Computed values

| Compound | Symmetry | System | Method | Remark | Result |
|---|---|---|---|---|---|
| Ca2ZnNSb | P21/m | - | HSE06 | - | reciprocal of the direction-averaged inverse hole effective mass 0.210 m_e |
| Cd4TeSe3 | P-43m | - | r²SCAN | - | reciprocal of the direction-averaged inverse hole effective mass 0.215 m_e; highest zone-center phonon frequency of the computed cell 174.6 cm⁻¹; ΔE_mix vs. F-43m CdSe and F-43m CdTe 11.39 meV per atom |
| Cu2Al2Se2TeS | P1 | - | LDA | - | reciprocal of the direction-averaged inverse hole effective mass 0.343 m_e |
| CdAt2 | R-3m | sheet, 2 layers | PBEsol+D3 | - | reciprocal of the direction-averaged inverse hole effective mass 0.532 m_e |
| BiGaO3 | P21/c | - | r²SCAN+rVV10 | doubtful | reciprocal of the direction-averaged inverse hole effective mass 2.080 m_e |
| Bi5SbS3Te6 | Cm | nanosheet, 1L nanosheet | rVV10 | - | reciprocal of the direction-averaged inverse hole effective mass 0.357 m_e |
| Al2InGaSe2S2 | Cm | - | r²SCAN+D3(BJ) | - | reciprocal of the direction-averaged inverse hole effective mass 0.423 m_e |
| Cs5KH4F2 | C2/m | - | PBEsol | - | reciprocal of the direction-averaged inverse hole effective mass 0.988 m_e; isotropic shear modulus μ (Hill approximation) 8.92 GPa; VRH-averaged elastic modulus E 21.92 GPa; highest zone-center phonon frequency of the computed cell 698.0 cm⁻¹; ΔE_mix vs. Immm K3H2F and Immm Cs3H2F 10.59 meV per atom; VRH Poisson's ratio 0.229 |
| MgBeSi2As2P2 | C2 | - | r²SCAN | - | reciprocal of the direction-averaged inverse hole effective mass 0.326 m_e; isotropic shear modulus μ (Hill approximation) 47.76 GPa; VRH-averaged elastic modulus E 119.8 GPa; ΔE_mix vs. I-4 MgBeSi2As4 and I-4 MgBeSi2P4 6.092 meV per atom; VRH Poisson's ratio 0.254; longitudinal wave velocity of the polycrystalline aggregate 6.788 km/s |
| Cu2AlGaTe4 | C2 | - | r²SCAN | - | reciprocal of the direction-averaged inverse hole effective mass 0.243 m_e; ΔE_mix vs. I-42d CuGaTe2 and I-42d CuAlTe2 0.718 meV per atom |
| ScOI | C2/m | nanosheet, thickness of 2 layers | rVV10 | - | reciprocal of the direction-averaged inverse hole effective mass 0.488 m_e |
| MgCd3Hg4Se8 | C2 | - | r²SCAN | - | reciprocal of the direction-averaged inverse hole effective mass 0.714 m_e |
| GaAl4As2Sb3 | Cm | - | LDA | - | reciprocal of the direction-averaged inverse hole effective mass 0.274 m_e |
| CoTeMoO6 | P21212 | nanosheet, 1L nanosheet | r²SCAN | not the ground state | reciprocal of the direction-averaged inverse hole effective mass 5.805 m_e; largest on-site spin moment 2.645 Bohr magnetons |
| Ca2Li8As3P | Pm | - | PBEsol | - | reciprocal of the direction-averaged inverse hole effective mass 0.336 m_e; ΔE_mix vs. R-3m CaLi4P2 and R-3m CaLi4As2 1.756 meV per atom |
| Cs3RbCa2H8 | Amm2 | - | PBEsol | - | reciprocal of the direction-averaged inverse hole effective mass 1.043 m_e; ΔE_mix vs. I4/mmm Cs2CaH4 and I4/mmm Rb2CaH4 2.110 meV per atom |
| InGa3Se3S | Pm | - | r²SCAN+D3(BJ) | - | reciprocal of the direction-averaged inverse hole effective mass 0.340 m_e |
| AuBO2 | C2/c | - | r²SCAN+D3(BJ) | - | reciprocal of the direction-averaged inverse hole effective mass 1.721 m_e |
| KLiZnTe2 | C2/m | - | r²SCAN | - | reciprocal of the direction-averaged inverse hole effective mass 0.478 m_e |
| Li2AlGaSeTe3 | P1 | - | HSE06 | - | reciprocal of the direction-averaged inverse hole effective mass 0.444 m_e; ΔE_mix vs. C2 Li2Al2SeTe3 and C2 Li2Ga2SeTe3 0.456 meV per atom |
| Co3RhAs4P4 | P1 | - | optPBE-vdW | doubtful | reciprocal of the direction-averaged inverse hole effective mass 0.636 m_e |
| Si2GeO6 | Ima2 | - | r²SCAN | doubtful | reciprocal of the direction-averaged inverse hole effective mass 4.918 m_e |
| Ce2S3O | Pn-3m | - | mTASK | - | reciprocal of the direction-averaged inverse hole effective mass 0.896 m_e |
| 4H-CdBr2 | - | - | r²SCAN+D4 | doubtful | reciprocal of the direction-averaged inverse hole effective mass 1.158 m_e |